DFT results

Mn-Rh-Pt compound Mn$_6$Rh$_5$Pt (space group Immm) by r2SCAN => DOS at E$_F$ with SOC 0.53 per eV per atom, spin-orbit-corrected cohesive energy E$_{coh}$ 4.70 eV atom⁻¹
GeN$_2$Ra (space group Cmce) by r2SCAN => electron effective mass along b 0.21 m_0, a-axis electron effective mass 0.26 m_0, electron effective mass along c 0.31 m_0
Ba-Sr-Ag compound Ba$_4$SrAg$_2$ (space group P2$_1$/m) by r2SCAN => magnetic polarization J 0.020 T, spin polarization at the Fermi level -10 %
La-Y compound La$_3$Y (space group I4/mmm) by r2SCAN => cell volume per atom 36.3 Å3/atom
barium nickel fluoride (BaNiF$_6$) (space group R$\bar{3}$m) by r²SCAN+U shifted to the HSE06 gap => direct absorption onset at α = 1 μm⁻¹ 4.58 eV, calculated energy difference ΔE (absorption onset minus band gap) 0.26 eV, direct absorption onset at α = 10 μm⁻¹ 4.68 eV, coefficient of direct absorption for 589 nm light 0.00 per μm, ideal solar cell efficiency η (thickness L = 0.5 μm, direct absorption) 0.0 %
Sr-La-Pt compound SrLa$_2$Pt$_2$ (space group P4/mbm) by r2SCAN => mean Bader atomic volume of strontium 24.0 Å³, mean Bader atomic volume of lanthanum 24.4 Å³, mean Bader atomic volume of platinum 32.9 Å³
V-Rh-Pt compound VRh$_2$Pt$_4$ (space group C2/m) by r2SCAN => ω$_p$ 4.19 eV, Fermi-surface rms average of v$_F$ 3.16 ×10⁵ m/s, product of resistivity and mean free path 9.72 ×10⁻¹⁶ Ω m², lowest Drude plasma frequency 3.73 eV, maximum Drude plasma frequency 4.56 eV, resistivity scaling figure of merit ρλ for the best axis 8.46 ×10⁻¹⁶ Ω m²
Be$_3$ClLi$_4$O$_{12}$P$_3$ (space group P$\bar{4}$3n) by r2SCAN => valence-band separation E$_{v1}$ − E$_{v2}$ 0.00 eV
HfZr3N2 (space group P-3m1) by HSE06 => calculated band gap E$_g$ 0.00 eV
Ag$_2$C$_2$O$_6$Rb (space group P$\bar{1}$) by r2SCAN => average Bader charge of Rb 0.90 e, average Bader charge of Ag 0.84 e, average Bader charge of C 2.36 e, average Bader charge of O -1.22 e
zirconium gallium silicide (Zr$_4$GaSi) (space group P4/mcc) by r2SCAN => reflectance (λ = 450 nm) 49 %, reflectance (λ = 550 nm) 49 %, reflectance (λ = 633 nm) 51 %, reflectance (λ = 650 nm) 50 %
strontium rhodium boride (SrRh$_2$B$_2$) (space group Fddd) by r2SCAN => C$_{abs}$/V of a small sphere in water (400–700 nm) 15 μm²/μm³, C$_{abs}$/V of a small sphere in water (700–1350 nm) 6.1 μm²/μm³
antiperovskite AlCPr$_3$ by r2SCAN => Pr 5d electron count per atom (filled states) 2.0, band center ε_5d − E$_F$ of occupied Pr states -1.50 eV, Al 3p electron count per atom (filled states) 2.5, band center ε_3p − E$_F$ of occupied Al states -0.85 eV, C 2p electron count per atom (filled states) 3.1, band center ε_2p − E$_F$ of occupied C states -1.72 eV
Y2Ni17 (space group P63/mmc) by r2SCAN => DOS at the Fermi level 0.98 per eV per atom
magnesium gold fluoride (MgAu$_2$F$_8$) (space group I$\bar{4}$) by HSE06 => calculated band gap E$_g$ 4.37 eV
cesium potassium cadmium hydride (CsK$_2$CdH$_5$) (space group I4/mcm) by r2SCAN => H 1s electron count per atom (filled states) 1.6, occupied H 1s band center relative to the valence band maximum -1.66 eV
Sc3S (space group Cmcm) by r2SCAN => elastic stiffness constant C$_{44}$ 32.1 GPa, elastic stiffness constant C$_{55}$ 82.2 GPa, elastic stiffness constant C$_{66}$ 53.3 GPa
Sr-Rh-Ag compound Sr$_5$Rh$_2$Ag (space group I4/mcm) by r2SCAN => ω$_p$ 2.18 eV, Fermi-surface rms average of v$_F$ 2.89 ×10⁵ m/s, product of resistivity and mean free path 32.0 ×10⁻¹⁶ Ω m², lowest Drude plasma frequency 2.11 eV, maximum Drude plasma frequency 2.33 eV, resistivity scaling figure of merit ρλ for the best axis 27.4 ×10⁻¹⁶ Ω m²
strontium chromium titanium oxide (Sr$_3$Cr$_2$TiO$_9$) (space group C2) by r²SCAN+U shifted to the HSE06 gap => refractive index n for 589 nm light polarised at 41° to the c axis 2.51, RI at 589 nm (along b) 2.51, RI at 589 nm (vibration direction 42° from a) 3.18
ScNb(PO4)2(SO4) (space group Cc) by r2SCAN => average Bader charge of Sc 2.25 e, average Bader charge of Nb 3.00 e, average Bader charge of P 3.91 e, average Bader charge of S 4.17 e, average Bader charge of O -1.44 e
SrRhPd2B (space group P4/mmm) by r2SCAN => real part of the dielectric constant at a wavelength of 633 nm -2.0, imaginary part of the relative permittivity at 633 nm 27
Er-Pt-Sn compound ErPtSn (space group P$\bar{6}$2m) by r2SCAN (remark: 4f levels left out) => calculated energy gap including spin-orbit interaction 0.00 eV
C$_7$H$_6$N$_4$S$_3$ (space group P2$_1$) by r2SCAN => bandgap (r2SCAN, SOC not included) 1.22 eV
lanthanum zinc silicide (LaZn$_2$Si$_2$) (space group P4/mmm) by r2SCAN => Si 3p electron count per atom (filled states) 3.2, band center ε_3p − E$_F$ of occupied Si states -3.73 eV
Br$_2$Cs$_5$S$_4$Sb (space group Amm2) by r²SCAN+rVV10 => cell volume per atom 41.8 Å3/atom
Ge$_2$La$_5$Sb$_2$ (space group Cmce) by r²SCAN+rVV10 => shear modulus of elasticity 21.2 GPa, Young's modulus (Y) 54.6 GPa, Poisson's ratio 0.29, ρ 6.42 g/cm3, inverse volume compressibility 42.8 GPa, universal anisotropy 3.9
Ba$_2$Ca$_2$SSb$_2$ (space group I4/mmm) by r²SCAN+rVV10 => average Bader charge of Ba 1.34 e, average Bader charge of Ca 1.42 e, average Bader charge of Sb -1.99 e, average Bader charge of S -1.54 e
Ni$_2$O$_8$PaTe (space group Cmmm) by r²SCAN+U => minimum tellurium–oxygen bond distance d$_{min}$ 1.90 Å, minimum nickel–oxygen bond distance d$_{min}$ 1.96 Å, minimum protactinium–oxygen bond distance d$_{min}$ 2.01 Å
gadolinium tin hydride (Gd$_2$SnH$_2$) (space group I4/mmm) by r2SCAN => wavelength of the reflectance dip 520 nm, reflectance at the dip minimum 43 %
Ag$_2$HgSSe$_3$Sn (space group Cm), 119Sn Mössbauer spectroscopy by r²SCAN+rVV10 => isomer shift (IS) at the Sn site relative to CaSnO$_3$ or SnO$_2$ 1.65 mm/s, Sn quadrupole splitting -0.16 mm/s, electric field gradient V$_{zz}$ at Sn 1.68 ×10²¹ V/m², EFG asymmetry parameter η at the Sn site 0.88
Fe-Rh-Pt compound FeRhPt$_6$ (space group P4/mmm) by r2SCAN => shear modulus of elasticity 92.2 GPa, Young's modulus (Y) 247 GPa, Poisson's ratio 0.34, ρ 18.6 g/cm3, inverse volume compressibility 253 GPa, universal anisotropy 0.44
Mg-Pd-Ag compound Mg$_3$Pd$_5$Ag (space group P6$_3$/mcm) by r2SCAN => C$_{abs}$/V of a small sphere in water (400–700 nm) 23 μm²/μm³, C$_{abs}$/V of a small sphere in water (700–1350 nm) 5.6 μm²/μm³